Computed values

revPBE0 run on Cu₃NbS₃Se (R3m) finished: calculated Eg = 3.21 eV